Computed values

Task: estimate the r2SCAN + SOC result for NaPdF3 (P2_1/m, no. 11).
Answer: valence-band spin splitting Δ_v 0.00 meV, valence-band spin-splitting strength α_v 0.00 eV Å, CB spin splitting 0.00 meV and conduction band spin splitting parameter α_c 0.00 eV Å